First-principles data

GGA-PBEsol gives monoclinic HfO₂ in P2₁/c an electron effective mass of 1.44 mₑ.
AM05 gives ordered K₀.₅Li₀.₅TaO₃ in R3 an electron effective mass of 2.66 mₑ.
GGA-PBEsol predicts that TiSiC₂ in P3m1 (remark: doubtful) has an electron effective mass of 0.82 mₑ.
WC gives ordered GaP₀.₈As₀.₂ in I4̄ (remark: doubtful) an electron effective mass of 0.31 mₑ.